Simulation summary

Q: What does r2SCAN give for the (10-11) face of TiWSi (P-62m)?
A: The γ_surf is 2.63 J/m².

Task: estimate the r2SCAN result for the (011) face of V20FeSi4C7 (Cmm2).
Answer: γ_surf 2.72 J/m²

Q: What does r2SCAN give for the (103) face of BaPdSi3 (I4mm)?
A: The γ_surf is 0.85 J/m².

Q: What does r2SCAN+rVV10 give for the (001) face of Pb4SnTe5 (I4/mmm)?
A: The γ_surf is 0.35 J/m².